[r²SCAN] AlCoO₆Pr₂ (P2/c, monoclinic): density = 7.15 g/cm³, energy above competing phases = -5 meV/atom
[r²SCAN] YHf4N5 (P63/mmc): density = 11.86 g/cm³, energy above competing phases = 92 meV/atom, cohesive energy = 7.20 eV/atom, states at Fermi level = 0.10 per eV per atom
[vdW-DF-cx] NaNbSe₄Ta (P3m1, trigonal): density = 6.74 g/cm³, energy above competing phases = 52 meV/atom, states at Fermi level = 0.51 per eV per atom
[r2SCAN+U] CaFeO2 (P-421m): density = 4.15 g/cm³, energy above competing phases = 34 meV/atom
[r²SCAN] F₃HgK (P4/mmm, tetragonal): density = 5.93 g/cm³, cohesive energy = 2.96 eV/atom
[r2SCAN+rVV10] Sr2CuTeO6 (I4/m): density = 6.19 g/cm³, energy above competing phases = -18 meV/atom, cohesive energy = 4.86 eV/atom
[r²SCAN] LuBiF6 (Pmn21): density = 7.99 g/cm³, energy above competing phases = 2 meV/atom, cohesive energy = 4.99 eV/atom
[r²SCAN] ClFLi₂ (R-3m, rhombohedral): density = 2.30 g/cm³, energy above competing phases = 142 meV/atom, cohesive energy = 3.81 eV/atom
[r2SCAN+rVV10] Ba₄Rb₂S₅ (P-3m1, trigonal): density = 3.97 g/cm³, energy above competing phases = 54 meV/atom, cohesive energy = 4.42 eV/atom
[r²SCAN] Bi₄Na₅Se₉ (C2/m, monoclinic): density = 5.77 g/cm³, energy above competing phases = 37 meV/atom, cohesive energy = 2.90 eV/atom, states at Fermi level = 0.51 per eV per atom
[r²SCAN] BiF₄Li (I4₁/a, tetragonal): density = 6.23 g/cm³, energy above competing phases = -1 meV/atom, cohesive energy = 4.03 eV/atom
[r²SCAN] BaTe₂ (I4/mcm, tetragonal): density = 5.49 g/cm³, energy above competing phases = -16 meV/atom
[r2SCAN+U] MnV6O7 (P-3m1): density = 5.26 g/cm³, energy above competing phases = 67 meV/atom, states at Fermi level = 0.22 per eV per atom
[r2SCAN+rVV10] AlCsSTe (Immm, orthorhombic): density = 3.79 g/cm³, energy above competing phases = 13 meV/atom, cohesive energy = 3.79 eV/atom
[r²SCAN] Fe₉Ir₇ (Pm-3m, cubic): density = 14.29 g/cm³, energy above competing phases = 37 meV/atom, cohesive energy = 5.90 eV/atom, states at Fermi level = 0.62 per eV per atom
[r2SCAN+U] F₆FeNa₃ (Fm-3m, cubic): density = 2.96 g/cm³
[r²SCAN] LiOs2O6 (P42/mnm): density = 8.40 g/cm³, cohesive energy = 5.22 eV/atom, states at Fermi level = 0.42 per eV per atom
[r2SCAN+rVV10] Au₂Ba₃O₆ (Pmmm, orthorhombic): density = 7.61 g/cm³, cohesive energy = 4.73 eV/atom
[r²SCAN] LaPtGa4 (Cmcm), no spin: density = 8.76 g/cm³, cohesive energy = 4.24 eV/atom, states at Fermi level = 0.28 per eV per atom
[r²SCAN] Cu₃GaK₂Te₄ (C222, orthorhombic): density = 5.24 g/cm³, cohesive energy = 3.07 eV/atom
[r²SCAN] Sr3Cr2O8 (R-3m): density = 4.57 g/cm³, states at Fermi level = 0.20 per eV per atom
[r²SCAN] Bi₂CuMnO₆ (P2₁/c, monoclinic): density = 8.90 g/cm³, energy above competing phases = 53 meV/atom, cohesive energy = 4.24 eV/atom, states at Fermi level = 0.03 per eV per atom
[r²SCAN] KCuS (Pnma): density = 2.54 g/cm³, energy above competing phases = -7 meV/atom, cohesive energy = 3.43 eV/atom
[r²SCAN] Ge₂O₇Pb₂Pd (C2/c, monoclinic): density = 6.92 g/cm³, cohesive energy = 4.53 eV/atom
[GGA-PBE] V2Fe5 (P6/mmm): density = 7.77 g/cm³, energy above competing phases = 120 meV/atom, cohesive energy = 5.06 eV/atom, states at Fermi level = 1.23 per eV per atom
[r²SCAN] GaPtRhSiTh (Cmme, orthorhombic), spin-unpolarized: density = 11.44 g/cm³, cohesive energy = 5.93 eV/atom, states at Fermi level = 0.548 per eV per atom
[r²SCAN] CrIr₃ (P6₃/mmc, hexagonal), spin-unpolarized: density = 19.36 g/cm³, cohesive energy = 6.38 eV/atom, states at Fermi level = 0.78 per eV per atom
[r2SCAN+rVV10] AuNaS (Fddd, orthorhombic): density = 6.27 g/cm³, energy above competing phases = -10 meV/atom, cohesive energy = 3.42 eV/atom
[HSE] Fe₂O₃ (C2/c, monoclinic): density = 4.89 g/cm³; vs measured: Fe2O3 (trigonal, R-3c): density 5240 kg/m³ (293 K)
[r²SCAN] Co₁₅Y₂Zn₂ (R-3m, rhombohedral): density = 8.05 g/cm³, energy above competing phases = 39 meV/atom, cohesive energy = 4.39 eV/atom, states at Fermi level = 0.69 per eV per atom
[r2SCAN+U] CoLaO₃ (Cm, monoclinic): density = 5.52 g/cm³, energy above competing phases = 205 meV/atom; vs measured: CoLaO3 (R-3c): density 7280 kg/m³ (298 K, from lattice constants)
[HSE] AgO (P4₂/mmc, tetragonal): density = 7.05 g/cm³; vs measured: AgO (P21/c): density 7.4 g/cm³ (pycnometer)